Calculated properties

With r2SCAN, we obtain for N on O's site next to N on O's site in alpha-Al2O3 (R-3c) (in its lowest form at each charge) (remark: not checked against measurements) a (+2/+1) thermodynamic transition level above the valence band edge of 1.33 eV, a dε(+2/+1)/dP, referenced to the VBM of -17 meV/GPa and a pressure coefficient of the energy separation from the (+2/+1) level up to the CBM of 66 meV/GPa.
With r2SCAN, we obtain for a Ga atom (neighbours O at 1.80, 1.84 and 1.85 Å; nearest metal Zn at 2.76 Å; 1.69 Å from the defect) with the most spin in its sphere at an O vacancy (charge +1; the missing O was bonded to 1 In, 1 Ga and 2 Zn; nearest metals Ga at 1.7 Å, Zn at 2.3 Å, In at 2.4 Å, Zn at 2.5 Å and Zn at 3.3 Å) in amorphous mixed oxide of indium, gallium and zinc in the atomic proportions 4:1:1 (remark: a learned potential made the glass; it may ionize in a larger cell; this form is never the stable one in HSE06) a s-projected atomic spin population (PAW sphere) of 0.068 electrons, a p-projected spin density integrated over the atomic PAW sphere of 0.081 electrons and an on-site d spin population (PAW sphere) of 0.011 electrons.
Calculations on the gas-phase reaction CF2CCHC(CF2)OH → CF2CCCCF2 + H2O with rev-vdW-DF2//PBE0-D3(BJ) (remark: the same calculation in ωB97M-V missed its lab check on main-group barriers) yield a ΔH‡_298 (single step) of 305.9 kJ/mol.
With r²SCAN+rVV10, we obtain for a free-standing Hf0.5Zr0.5O2 slab (parent phase: tetragonal P42/nmc, orientation: (100), cation layers: 8) (indexing cell: 3.6 × 3.6 × 5.2 Å, cation order: alternating Hf/Zr planes, surface cell: 1×2, adsorbates: none) (remark: not checked against measurements; the film left that phase as it relaxed, and what it became depends on the search) a bond length averaged over cation layer 1 as counted from each of the two surfaces of 2.107 angstrom, a bond length averaged over cation layer 2 as counted from each of the two surfaces of 2.134 angstrom, a bond length averaged over cation layer 3 as counted from each of the two surfaces of 2.115 angstrom and a bond length averaged over cation layer 4 as counted from each of the two surfaces of 2.124 angstrom.
Calculations on vacancy-assisted molybdenum migration in TaSi2 (P6222, no. 180) (on the Ta sublattice, in a pair with one Ta vacancy) with r2SCAN (remark: not checked against measurements) yield a binding energy of the solute–vacancy pair (positive values mean binding) of 0.20 eV.
Calculations on Al–ligand bond scission in Al(N(CH3)2)3* giving Al(N(CH3)2)2* + N(CH3)2* on the Al/Ni termination of NiAl(110) with rev-vdW-DF2 yield a breaking Al-N bond distance at the TS of 2.85 angstrom, an absolute value of the transition-state imaginary frequency, frozen slab of 90 1/cm, a Bader charge on the adsorbate in the transition state (net) of -0.51 e and a ZPE(TS) − ZPE(reactant state) of -0.04 eV.
Calculations on a pair of neutral Be and Se atoms in vacuum (lowest electronic state obtained, classical binary collision, repulsive part of the potential only, energy in the centre-of-mass frame) with scalar-relativistic PBE0 (remark: not checked against measurements) yield a MTCS at 100 eV of 2.04 Å², a MTCS at 300 eV of 1.06 Å², a MTCS at 1000 eV of 0.457 Å² and a MTCS at 3000 eV of 0.174 Å².
With B2GP-PLYP-D3(BJ)//ωB97X-D3(BJ), we obtain for free-electron attachment to gas-phase Te(SH) producing the atomic tellurium anion and neutral SH (remark: not checked against measurements) a thermochemical threshold E_th(0 K) of 0.39 eV.
With binary-encounter-Bethe (BEB) theory on Hartree-Fock orbitals with an ωB97M-V threshold, we obtain for gaseous NbCl4(SMe) (name: tetrachloro(methanethiolato)niobium) (remark: not checked against measurements; Hartree-Fock's electronic state may differ from DFT's) a total ionization cross section at an incident electron energy of 70 eV of 21.7 Å², a total ionization cross section at an incident electron energy of 100 eV of 20.9 Å², a total ionization cross section at an incident electron energy of 200 eV of 16.4 Å², a total ionization cross section at an incident electron energy of 500 eV of 9.45 Å² and a total ionization cross section at an incident electron energy of 1000 eV of 5.69 Å².
Calculations on an O atom (bonded to 1 Ga and 2 Zn; 3.38 Å from the defect) at interstitial H (charge +1; as a hydroxyl; nearest metals Zn at 2.4 Å, In at 2.4 Å, In at 2.7 Å, In at 2.8 Å and In at 3.0 Å) in amorphous In-Ga-Zn oxide (In:Ga:Zn = 4:2:3) with r2SCAN (remark: such values missed their lab check; a learned potential made the glass) yield a nuclear quadrupole coupling constant C_Q of ¹⁷O of 4.77 MHz and an EFG asymmetry parameter η of 0.23.
With DD-PBE0 on HSE06 geometries, we obtain for the point defect Ir_Si in Si (charge 0, spin 1/2, about C3v symmetry, nucleus: Si with 4 Si at 2.35 to 2.36 Å, 5.86 Å from the atom with the most spin, mean of 3 alike) (remark: the isotropic part lacks core polarization) a ²⁹Si isotropic hyperfine coupling constant of -19.3 MHz and a b(²⁹Si) (A∥ = a + 2b) of -3.24 MHz.
With LDA, we obtain for wz-GaN with a cation-site B concentration of 4.17% ((0001) thin film under 0% biaxial strain, one quasirandom Ga46B2N48 supercell, monodomain state) (remark: not checked against measurements) an elastic constant C11 of 376 GPa, an elastic constant C12 of 140 GPa, an elastic constant C13 of 102 GPa, an elastic constant C33 of 420 GPa and an elastic constant C44 of 100 GPa.
With ωB97M-V//ωB97X-D3(BJ), we obtain for the gas-phase dissociation InMe2(SMe)⁻ → InMe2⁻ + SMe (remark: not checked against measurements) an E_diss at 0 K of 2.45 eV.
With HSE06 on r²SCAN geometries, we obtain for an O atom (bonded to 3 Ga; 3.18 Å from the defect) at interstitial H (charge -1; as H on metal; nearest metals Ga at 1.6 Å, Ga at 2.2 Å, Ga at 2.5 Å, Ga at 2.6 Å and Ga at 3.2 Å) in amorphous Ga2O3 (remark: such values missed their lab check; a learned potential made the glass; usually not the lowest form at this charge; includes a lasting rearrangement of the glass) a nuclear quadrupole coupling constant C_Q of ¹⁷O of 4.16 MHz.
Calculations on the gas-phase reaction Co(EtCp)2 → Co + [CH3][CH2][C]1[CH][CH][CH][CH]1[CH]1[CH][CH][CH][C]1[CH2][CH3] with transition-state theory on ωB97M(2)//PBE0-D3(BJ) with Lindemann falloff (remark: the same calculation in ωB97M-V missed its lab check on main-group rates; the saddle lies below the separated products; far from the other functionals; a ground state's spin is unsure; a bond opens before this saddle, over an unknown barrier; the products need a change of spin) yield a log k upper limit (base 10, k in s⁻¹) at 300 °C and 100 Pa N2 of -32.3.
With PBE0-D3(BJ)//ωB97X-D3(BJ), we obtain for the NH2⁺ + RuCl3 + 2e⁻ fragmentation channel of gas-phase RuCl3(NH2) under electron impact (remark: not checked against measurements) a thermochemical threshold E_th(0 K) of 13.49 eV.
With r²SCAN with HSE06 band edges, we obtain for the point defect Zr_Al in rhombohedral AlF3 (remark: this method missed its lab check on levels) a ZPL position for hole capture by a center of charge 0 of 7.56 eV, an E_rel (h⁺ capture at q = 0) of 1.46 eV, an average phonon energy for hole capture in charge state 0 of 81 meV, a lower bound on the electron–phonon coupling strength (Huang–Rhys S) for hole capture at defect charge 0 of 18.1, a ΔE_b (classical, nonradiative hole capture, q = 0) of 6.40 eV and an emission linewidth at 300 K for hole capture by the 0 charge state of 0.84 eV.
With ωB97M-V//ωB97X-D3(BJ), we obtain for the gas-phase dissociation InMe2(NC4H8) → InMe(NC4H8) + CH3 (ligand: pyrrolidino) (remark: not checked against measurements) a bond strength (BDE, 0 K) of 2.79 eV.
Calculations on the surface reaction CH3C(C)NH_ads → CH3CNH_ads + C_ads over Rh(111) with harmonic transition-state theory on optB88-vdW//rev-vdW-DF2 (remark: the same calculation in rev-vdW-DF2 missed its lab check on barriers) yield a log₁₀ of the forward rate constant k_f (s⁻¹) at 200 °C of 4.6, a log₁₀ of the forward rate constant k_f (s⁻¹) at 300 °C of 6.0, a log₁₀ of the forward rate constant k_f (s⁻¹) at 400 °C of 7.0 and a log10 of the reverse rate constant in s⁻¹ at 300 °C, per site at unit coverages of 6.3.
Calculations on the reaction RuO4 → RuO3* + O* at a full inhibitor layer of butylamine (bound by BuNH2 → C4H10N* + ½ H2; 6.1 per nm²), less one molecule per cell, on bare Cu(111) (1.48 nm² cell, gas at 10 Pa) with transition-state theory on r²SCAN+rVV10 (remark: not checked against measurements; from a constrained structure, not a true saddle; the product can fall back, so it assumes a further step that takes 1 s; with estimated vibrations) yield a log10 of the net rate per site in s⁻¹ at 150 °C, for this reaction in the absence of competing ones of -5.9, a log10 of the net rate per site in s⁻¹ at 250 °C, for this reaction in the absence of competing ones of -4.6 and a log10 of the net rate per site in s⁻¹ at 350 °C, for this reaction in the absence of competing ones of -3.8.
Calculations on adsorbed MoOI3 on Mo(110) with rev-vdW-DF2 (remark: this method missed its lab check on binding energies; some starts fell apart, so it may be short-lived) yield a harmonic free energy of adsorption at 10 Pa and 200 °C of -5.42 eV, a harmonic free energy of adsorption at 10 Pa and 300 °C of -5.11 eV and a harmonic free energy of adsorption at 10 Pa and 400 °C of -4.80 eV.
With r²SCAN+rVV10, we obtain for Li/Nb co-doped zinc-blende GaN (8.33% Li and 8.33% Nb, as fractions of cation sites) (stress-free, Ga40Li4Nb4N48 SQS supercell, one configuration) (remark: the same calculation in HSE06 missed its lab check) a calculated energy gap (counting any defect levels) of 0.9 eV.
Calculations on Cr_S defect in a free-standing 2H-WS2 monolayer with dielectric-dependent range-separated hybrid r²SCAN (remark: such values missed their lab check) yield a (+1/0) thermodynamic transition level above the valence band edge of 0.86 eV, a (+1/0) thermodynamic transition level below the conduction band edge of 2.06 eV, a vacuum-referenced (+1/0) charge transition level of -5.57 eV, a (0/-1) thermodynamic transition level above the valence band edge of 1.96 eV, a (0/-1) thermodynamic transition level below the conduction band edge of 0.96 eV and a vacuum-referenced (0/-1) charge transition level of -4.47 eV.
With rev-vdW-DF2, we obtain for Mo in place of one Pd atom 4.5 Å below the Pd(111) surface (remark: this method missed its lab check on pure metals) an energy to replace one palladium atom with molybdenum using the elemental solids as reservoirs of -1.27 eV.